{"formula": "Hf2SiC", "sg": "P6_3/mmc", "xc": "MACE-MPA-0 (machine-learned potential)", "remark": "without LO-TO splitting", "highest zone-center phonon frequency [cm⁻¹]": 480}